Simulation summary

formula & symmetry & system & theory & result \\
\hline
PdPtGeSi & Pm & at 5 GPa & DFT (PBE) & longest Pt bond length in the first coordination shell 3.075 Å; ΔV/V0 -3.176 % \\
ZrPt3Si4 & Pm & +3% biaxial strain in the (001) plane & DFT (PBEsol) & longest Pt bond length in the first coordination shell 3.071 Å; ε⊥ (normal to the (001) plane) -4.057 % \\
strontium platinum palladium arsenide Sr2PtPd3As4 & Cm & biaxially strained by -2.4% in the (001) plane & DFT (PBE) & longest Pt bond length in the first coordination shell 2.729 Å; ε⊥ (normal to the (001) plane) 2.458 % \\
PtNiSi2 & Pmn21 & - & DFT (PBEsol) & longest Pt bond length in the first coordination shell 2.795 Å \\
intermetallic FePtNi6 & Pmm2 & - & DFT (PBE) & longest Pt bond length in the first coordination shell 2.568 Å \\
platinum palladium nickel silicide Pt5Pd2NiSi8 & Pm & [010] axis strained uniaxially by +1.2% & DFT (PBE) & longest Pt bond length in the first coordination shell 2.948 Å; average lateral strain -0.409 % \\
Pt2GaBi & Pmmn & -2% biaxial strain in the (001) plane & DFT (PBEsol) & longest Pt bond length in the first coordination shell 2.959 Å; ε⊥ (normal to the (001) plane) 3.368 % \\
W3Ta3PtAg & Pmmm & -1.5% biaxial strain in the (001) plane & r2SCAN meta-GGA & longest Pt bond length in the first coordination shell 3.382 Å; ε⊥ (normal to the (001) plane) 1.571 % \\
VPtS2Se2 & C2/m & [001] axis strained uniaxially by +2% & PBE+D3(BJ) & longest Pt bond length in the first coordination shell 2.556 Å; average lateral strain -0.753 % \\
ordered PtGe0.25Si0.75 & Cmc21 & biaxially strained by -0.5% in the (001) plane & r2SCAN meta-GGA & longest Pt bond length in the first coordination shell 3.014 Å; ε⊥ (normal to the (001) plane) 0.464 % \\
titanium tin platinum sulfide TiSnPt2S8 & C2/m & biaxially strained by +2.4% in the (001) plane & DFT (PBE) & longest Pt bond length in the first coordination shell 2.435 Å; ε⊥ (normal to the (001) plane) -1.177 % \\
intermetallic MnFePtCo5 & Pmmm & [010] axis strained uniaxially by -1% & DFT (PBE) & longest Pt bond length in the first coordination shell 2.618 Å; average lateral strain 0.321 % \\
platinum palladium nickel silicide Pt2PdNiSi4 & Pm & biaxially strained by -1.5% in the (010) plane & DFT-LDA & longest Pt bond length in the first coordination shell 2.830 Å; ε⊥ (normal to the (010) plane) 1.708 % \\
Pt4Zn3Ga3 & P2/m & +1.6% biaxial strain in the (001) plane & DFT (PBE) & longest Pt bond length in the first coordination shell 3.061 Å; ε⊥ (normal to the (001) plane) -1.814 % \\
platinum nickel germanide PtNi3Ge4 & Cmmm & at 6 GPa & DFT (PBEsol) & longest Pt bond length in the first coordination shell 3.040 Å; ΔV/V0 -3.493 % \\
intermetallic CoPtNi & Imm2 & - & DFT (PBE) & longest Pt bond length in the first coordination shell 2.653 Å \\
ordered PtSi0.5Ge0.5 & Pmc21 & - & DFT (PBE) & longest Pt bond length in the first coordination shell 2.991 Å \\
Pt3NiSi4 & Pm & +1% biaxial strain in the (010) plane & DFT (PBE) & longest Pt bond length in the first coordination shell 2.946 Å; ε⊥ (normal to the (010) plane) -1.147 % \\
Li2Pt5Zn5 & Cmm2 & - & DFT (PBEsol) & longest Pt bond length in the first coordination shell 3.216 Å \\
intermetallic Ru2Co4NiPt & P2/m & biaxially strained by +1.5% in the (010) plane & DFT (PBE) & longest Pt bond length in the first coordination shell 2.722 Å; ε⊥ (normal to the (010) plane) -0.975 % \\
hafnium platinum selenide HfPtSe4 & P2/m & at 2 GPa & PBE+D3(BJ) & longest Pt bond length in the first coordination shell 2.584 Å; ΔV/V0 -4.750 % \\
orthorhombic PtSi & Pnma & -1% uniaxial strain along [100] & DFT (PBEsol) & longest Pt bond length in the first coordination shell 2.905 Å; average lateral strain 0.320 % \\
intermetallic Mn2Fe3Pt4Ni3 & Amm2 & [001] axis strained uniaxially by +3% & DFT (PBE) & longest Pt bond length in the first coordination shell 2.775 Å; average lateral strain -0.966 % \\
intermetallic NbW6MoPt4 & Pm & biaxially strained by -1% in the (010) plane & DFT (PBEsol) & longest Pt bond length in the first coordination shell 2.994 Å; ε⊥ (normal to the (010) plane) 0.793 % \\